{"formula": "Sn at the [11̄0]-tilt Σ3 (111) symmetric grain boundary in bcc Mo", "case": "taking the place of molybdenum atoms, 2.91 solute atoms per square nanometre", "xc": "DFT-r2SCAN", "nearest-neighbour Sn–Mo spacing (minimum) [Å]": 2.89, "net atomic charge of the Sn solute from Bader analysis [e]": -0.18, "additional expansion perpendicular to the boundary plane vs. the clean boundary [Å]": 0.12}